{"formula": "Cu", "sg": "Fm-3m", "case": "F-O pair (F on Cu's site and interstitial O), 108-site supercell, 2.73 Å apart, sharing 2 host neighbours, O beside 6 Cu", "xc": "RPBE on rescaled r2SCAN geometries", "remark": "not checked against measurements; the interaction reaches far, so further shells and periodic images may matter", "binding energy (positive for attraction) [eV]": 0.301}